Calculated properties

According to DFT-r2SCAN, S substituting for As (site 2 of 2) in In2Al3As4Sb [I-4m2] (1 in 12) has a substitution energy E$_{sub}$ of 0.46 eV. At the SevenNet-0 (machine-learned potential) level, Nb at the Sc position (Nb$_{Sc}$) (9-fold site) in orthorhombic Sc$_{5}$Si$_{2}$Sb [Fmmm] (site fraction 1/20) shows a substitution energy E$_{sub}$ of 0.67 eV. At the DFT-HSE06 level, Cd substituting for Al (site 3 of 3) in In2Ga2Al3As7 [Cm] (1 in 9) (remark: doubtful: it includes the strain energy of another functional's geometry) shows a substitution energy E$_{sub}$ of 1.69 eV. According to MACE-MPA-0 (machine-learned potential), S at the Se position (S$_{Se}$) (site 2 of 3) in monoclinic Zn$_{2}$HgSe$_{3}$ [Cc] (site fraction 1/18) has a substitution energy E$_{sub}$ of 0.00 eV. At the DFT-HSE06 level, Ni at the Pd position (Ni$_{Pd}$) in cubic Al$_{2}$CuPd [Fm$\bar{3}$m] (site fraction 1/8) shows a substitution energy E$_{sub}$ of 0.71 eV. At the DFT-HSE06 level, Ca at the K position (Ca$_{K}$) in monoclinic potassium tantalate [C2/c] (site fraction 1/8) shows a substitution energy E$_{sub}$ of -0.89 eV. At the r2SCAN+D3(BJ) level, Cl substituting for Se (site 1 of 4) in 4H-NbSe2 [P-6m2] (1 in 24) shows a substitution energy E$_{sub}$ of -0.99 eV. According to optB88-vdW, Al at the Sn position (Al$_{Sn}$) in tetragonal SnMg$_{7}$ [I4/mmm] (site fraction 1/9) (remark: doubtful: it includes the strain energy of another functional's geometry) has a substitution energy E$_{sub}$ of 0.44 eV.